Computed values

Q: What does HSE06 (relaxed in HSE06) give for hydrogen interstitial (H_i) in amorphous In-Ti oxide with In:Ti = 5:1 (155-atom supercell, sample 4, E_F at the CBM, referenced to ½H₂) (remark: a learned potential made the glass; the activation energy is too high, to judge by measurements on In-Ga-Zn oxides)?
A: The lowest formation energy plus long-range migration barrier (charge +1) is 0.39 eV.

Q: What does HSE06 (relaxed in HSE06) give for H_i defect in amorphous In-Ga-Zn oxide, cation ratio In:Ga:Zn = 1:1:4 (mean over samples, Fermi level at the conduction band minimum, against ½H₂) (remark: a learned potential made the glass; the activation energy is too high, to judge by measurements)?
A: The lowest formation energy plus long-range migration barrier (charge +1) is 0.26 eV.